{"formula": "MnP-type ZrTe", "case": "(010) slab, thickness t = 7.6 Å", "xc": "WC", "DOS within ~0.2 eV of EF [states/eV per atom]": 0.652}
{"formula": "Sc2VN3", "sg": "P-3m1", "xc": "PBE", "mean atomic volume [A^3/atom]": 10.4}
{"formula": "orthorhombic K2NaAlAsP", "sg": "Ima2, orthorhombic", "xc": "PBE", "bulk modulus K [GPa]": 23}
{"formula": "wurtzite InAs", "sg": "P63mc", "case": "(11-20) surface, 6.5 Å film", "xc": "PBE", "average nearest-neighbour interatomic distance [Å]": 2.656, "film thickness t from the outermost nuclear positions [Å]": 4.834, "shortest interatomic contact [Å]": 2.633}
{"formula": "Tl2MnGeTe4", "sg": "I-42m", "case": "Sn substituting for Ge, 1 in 4", "xc": "PBE", "cell spin magnetic moment [μ_B]": 0.000, "largest on-site spin moment [μ_B]": 4.720}
{"formula": "orthorhombic InSb", "sg": "Pmmn, orthorhombic", "case": "(010) slab, thickness t = 9.1 Å", "xc": "r²SCAN+D3(BJ)", "E_vac − EF [eV]": 4.59, "experiment": "InSb (F-43m): work function 4.77 eV (300 K, photoelectric emission)"}
{"formula": "trigonal HgCd2S2Se", "sg": "P3m1, trigonal", "case": "(11-20) slab, thickness t = 6.4 Å", "xc": "PBE", "surface energy γ [J/m²]": 0.28}
{"formula": "trigonal WAlN2", "sg": "P3m1, trigonal", "case": "(11-20) slab, thickness t = 7.5 Å", "xc": "PBE", "E_vac − EF [eV]": 3.61}
{"formula": "cubic BAs", "sg": "F-43m", "case": "(110) surface, 20.4 Å film", "xc": "PBE+rVV10L", "remark": "doubtful: it includes the strain energy of another functional's geometry", "surface energy γ [J/m²]": 1.70}
{"formula": "ZrSn2S6", "case": "Sb substituting for Sn in a sheet, 1 in 6", "xc": "HSE06", "E_vac − E_CBM [eV]": 5.78}
{"formula": "W2Ni3Si Laves phase", "case": "(10-10) slab, thickness t = 8.2 Å", "xc": "SevenNet-l3i5 (machine-learned potential)", "surface energy γ [J/m²]": 3.20}
{"formula": "monoclinic Si6CN7", "sg": "Pm, monoclinic", "case": "near pair", "xc": "PBE+D3", "remark": "doubtful: it includes the strain energy of another functional's geometry", "E_int of the pair (< 0 for attraction) [eV]": -0.054}
{"formula": "trigonal ordered Cd0.5Zn0.5S", "sg": "P3m1, trigonal", "case": "neutral Cd monovacancy (V_Cd) (site 4 of 4), supercell of 48 atoms", "xc": "PBE", "average outward breathing displacement of the defect's nearest neighbours [Å]": -0.160, "largest displacement of a host atom [Å]": 0.220}
{"formula": "orthorhombic TiNbSi4", "sg": "Amm2, orthorhombic", "case": "(010) slab, thickness t = 5.3 Å", "xc": "PBE", "DOS within ~0.2 eV of EF [states/eV per atom]": 0.672}
{"formula": "trigonal TiV3Al2C2", "sg": "P3m1, trigonal", "case": "(11-20) slab, thickness t = 4.4 Å", "xc": "r2SCAN", "E_vac − EF [eV]": 3.93}
{"formula": "monoclinic WMoS2Se2", "sg": "Cm, monoclinic", "case": "free-standing 2D crystal, layer count 2", "xc": "PBE+D3(BJ)", "remark": "doubtful", "electron effective mass [mₑ]": 0.78}